According to r2SCAN+rVV10, MoO2Cl2 adsorbed on a full inhibitor layer of (dimethylamino)trimethylsilane (bound by SiMe3(NMe2) → SiC3H9* + C2H6N*; 1.1 per nm²) on O-precovered Ru(0001) (θ = 0.25 ML, hcp hollows, 2×2 structure) (1.76 nm² cell) (remark: not checked against measurements; the inhibitors move aside, over an unknown barrier) has a molecular adsorption energy, E(surface + molecule) − E(surface) − E(molecule) of -1.76 eV. At the r2SCAN+rVV10 level, the reaction AlH3(NMe3) → AlH3* + NMe3* (AlH3(NMe3) = trihydrido(trimethylamine)aluminium) at a full inhibitor layer of aniline (bound by aniline → C6H6N* + ½ H2; 4.5 per nm²) on TiN(100) (clean surface) (1.78 nm² cell) (remark: not checked against measurements; a higher saddle may lie on the way; from a constrained structure, not a true saddle; the inhibitors move aside, over an unknown barrier) shows a transition-state energy referenced to the reactants at infinite separation of 2.01 eV and a transition-state destabilization by the inhibitor (positive if raised), inhibited minus uninhibited surface at their respective best sites of 3.50 eV. According to ωB97M-V//r2SCAN+rVV10, the reaction Si-H* + Hf(NMe2)4 → Si-NMe2* + HfH(NMe2)3 (Hf(NMe2)4 = tetrakis(dimethylamido)hafnium) on β-Si3N4(0001) slab with coverages of 6.0 nm⁻² for Si-H and 6.0 nm⁻² for NH (1.50 nm² cell) (remark: r2SCAN+rVV10 missed its lab check on barriers) has a barrier height measured from the adsorbed state of 1.31 eV and a transition-state energy referenced to the reactants at infinite separation of 0.29 eV. According to r2SCAN+rVV10, the reaction [C4H9S]* + CoCp2 → C5H5* + [C4H9S]Co(C5H5) (CoCp2 = bis(cyclopentadienyl)cobalt) at a full inhibitor layer of butanethiol (bound by BuSH → C4H9S* + ½ H2; 6.1 per nm²) on clean (0001) facet of Co (1.47 nm² cell) (remark: not checked against measurements; a structure isn't fully relaxed; an inhibitor lifts off the surface, over an unknown barrier; from a constrained structure, not a true saddle) has a transition-state energy referenced to the reactants at infinite separation of 3.81 eV and a barrier height measured from the adsorbed state of 4.16 eV. At the rev-vdW-DF2//r2SCAN+rVV10 level, MoCl5 adsorbed on a full inhibitor layer of (dimethylamino)trimethylsilane (bound by SiMe3(NMe2) + H* → SiC3H9* + C2H7N; 2.7 per nm²), less one molecule per cell, on amorphous MoO3 slab with a surface OH density of 4.1 per nm², modeling the native oxide on molybdenum (1.46 nm² cell) (remark: not checked against measurements; one patch of a glass that a learned potential made) shows a molecular adsorption energy, E(surface + molecule) − E(surface) − E(molecule) of -1.03 eV. At the transition-state theory on r2SCAN+rVV10 level, the reaction Si-H* + Ru(dmbd)(CO)3 → Si-Ru(CO)3(dmbd·H)* (Ru(dmbd)(CO)3 = tricarbonyl(2,3-dimethylbutadiene)ruthenium) on 4H-SiC(0001), with one H on each top Si atom (0.98 nm² cell, gas at 10 Pa) (remark: this method missed its lab check on sticking probabilities; on the hexagonally stacked one of this polytype's two terraces; with estimated vibrations) shows a log10 of the prefactor of the reaction from the adsorbed state in s⁻¹ at 250 °C of 13.6 and a lg(k/s⁻¹) for the reaction starting from the adsorbed state, 250 °C of -8.0. According to optB88-vdW//r2SCAN+rVV10, the reaction Si(OH)(OtBu)3 → Si(OtBu)3* + OH* (Si(OH)(OtBu)3 = tris(tert-butoxy)(hydroxy)silane) at a full inhibitor layer of (dimethylamino)trimethylsilane (bound by SiMe3(NMe2) → SiC5H14N* + ½ H2; 2.0 per nm²) on clean (110) facet of W (1.48 nm² cell) (remark: not checked against measurements; an unconfirmed saddle; its electronic state is in doubt) has a transition-state energy referenced to the reactants at infinite separation of 2.08 eV, a barrier height measured from the adsorbed state of 3.21 eV and a transition-state destabilization by the inhibitor (positive if raised), inhibited minus uninhibited surface at their respective best sites of 3.66 eV. At the transition-state theory on optB88-vdW//r2SCAN+rVV10 level, the reaction C4H10O3P* + H2O → BuPO3H2 + OH* at a full inhibitor layer of butylphosphonic acid (bound by BuPO3H2 → PC4H10O3* + ½ H2; 5.2 per nm²) on bare TaN(100) (cubic, distorted) (1.54 nm² cell, gas at 10 Pa) (remark: r2SCAN+rVV10 missed its lab check on layers' densities and losses; a structure isn't fully relaxed; its electronic state is in doubt; other bonds change too; the ideal slab's distortion is peculiar to this cell; the reference surface relaxed to a lower form) shows a log10 of the net rate per site in s⁻¹ at 150 °C, ignoring competing reactions of -22.5, a log10 of the net rate per site in s⁻¹ at 250 °C, ignoring competing reactions of -16.3, a log10 of the net rate per site in s⁻¹ at 350 °C, ignoring competing reactions of -12.1 and a log10 of the net rate per site in s⁻¹ at 450 °C, ignoring competing reactions of -9.1. At the transition-state theory on ωB97M-V//r2SCAN+rVV10 level, the reaction Mo(MeCp)(CO)2(NO) → Mo(MeCp)(CO)(NO)* + CO (Mo(MeCp)(CO)2(NO) = dicarbonyl(methylcyclopentadienyl)(nitrosyl)molybdenum) at a full inhibitor layer of bis(dimethylamino)dimethylsilane (bound by SiMe2(NMe2)2 + H* → SiC4H12N* + C2H7N; 2.1 per nm²) on non-crystalline SiO2 with 4.1 surface OH groups per square nanometer (1.45 nm² cell, gas at 10 Pa) (remark: not checked against measurements; an unconfirmed saddle; one patch of a glass that a learned potential made; the slab has a lower form; with estimated vibrations) shows a lg(k/s⁻¹) for the reaction starting from the adsorbed state, 250 °C of -5.1. At the HSE06-D3(BJ)//r2SCAN+rVV10 level, MoOF4 adsorbed on a full inhibitor layer of acetic acid (bound by AcOH + OH* → C2H3O2* + H2O; 5.4 per nm²) on non-crystalline Al2O3 with 7.2 surface OH groups per square nanometer (1.11 nm² cell) (remark: not checked against measurements; one patch of a glass that a learned potential made; the reference layer relaxed to a lower form; the slab has a lower form) shows a molecular adsorption energy, E(surface + molecule) − E(surface) − E(molecule) of -1.13 eV. According to optB88-vdW//r2SCAN+rVV10, the reaction Ru(tmm)(CO)3 → Ru(tmm)(CO)2* + CO* (Ru(tmm)(CO)3 = tricarbonyl(trimethylenemethane)ruthenium) at a full inhibitor layer of butylphosphonic acid (bound by BuPO3H2 → PC4H10O3* + ½ H2; 4.8 per nm²) on bare Pt(111) (1.67 nm² cell) (remark: not checked against measurements; from a constrained structure, not a true saddle; the inhibitors move aside, over an unknown barrier) has a transition-state energy referenced to the reactants at infinite separation of 3.02 eV, a barrier height measured from the adsorbed state of 3.49 eV and a transition-state destabilization by the inhibitor (positive if raised), inhibited minus uninhibited surface at their respective best sites of 6.05 eV. At the ωB97M-V//r2SCAN+rVV10 level, H2O adsorbed on a full inhibitor layer of butylphosphonic acid (bound by BuPO3H2 + H* → PC4H10O3* + H2; 5.1 per nm²) on Si(100)-(2×1):H with one H per dimer atom (1.18 nm² cell) (remark: r2SCAN+rVV10 missed its lab check on layers' densities and losses) shows a molecular adsorption energy, E(surface + molecule) − E(surface) − E(molecule) of -0.44 eV. At the transition-state theory on HSE06-D3(BJ)//r2SCAN+rVV10 level, the reaction MoO2Br* + H2 → MoHO2* + HBr on amorphous Ta2O5 surface of 4.7 OH/nm² carrying the O-MoO2Br* product of the MoO2Br2 step O-H* + MoO2Br2 → O-MoO2Br* + HBr (1.27 nm² cell, gas at 10 Pa) (remark: not checked against measurements; one patch of a glass that a learned potential made; the adsorbed and transition states count from slightly different forms of the surface; the precursor's own reaction is doubtful; the slab has a lower form) shows an Arrhenius parameter Ea for the rate constant from the adsorbed state at 250 °C of 1.51 eV and a lg(k/s⁻¹) for the reaction starting from the adsorbed state, 250 °C of -4.6. At the optB88-vdW//r2SCAN+rVV10 level, HfCl4 adsorbed on a full inhibitor layer of pivalic acid (bound by tBuCOOH + OH* → C5H9O2* + H2O; 3.3 per nm²) on amorphous HfO2 with 6.7 OH per nm² (1.19 nm² cell) (remark: not checked against measurements; it binds more strongly between the inhibitors; one patch of a glass that a learned potential made) shows a molecular adsorption energy, E(surface + molecule) − E(surface) − E(molecule) of -0.59 eV. According to transition-state theory on rev-vdW-DF2//r2SCAN+rVV10, the reaction Hf(NMe2)4 → C8H23HfN4* + H* (by C-H scission; Hf(NMe2)4 = tetrakis(dimethylamido)hafnium) at a full inhibitor layer of aniline (bound by aniline → aniline*; 1.3 per nm²), less one molecule per cell, on clean (111) facet of Ir (1.59 nm² cell, gas at 10 Pa) (remark: not checked against measurements; with estimated vibrations) has an Arrhenius parameter Ea for the rate constant from the adsorbed state at 250 °C of 0.54 eV, a lg(k/s⁻¹) for the reaction starting from the adsorbed state, 250 °C of 7.9, a log10(k_−1/s⁻¹) for the reverse step at 250 °C of 4.8 and a log10 of the reaction probability at 250 °C of 0.0. According to HSE06-D3(BJ)//r2SCAN+rVV10, MoCl5 adsorbed on a full inhibitor layer of (dimethylamino)trimethylsilane (bound by SiMe3(NMe2) + H* → SiC3H9* + C2H7N; 2.8 per nm²), less one molecule per cell, on hydroxyl-covered wurtzite ZnO(0001) (bridging OH coverage 5.6 nm⁻²) (1.44 nm² cell) (remark: not checked against measurements; includes a rearrangement of the surface; the polar slab has an unscreened field) has a molecular adsorption energy, E(surface + molecule) − E(surface) − E(molecule) of -4.41 eV.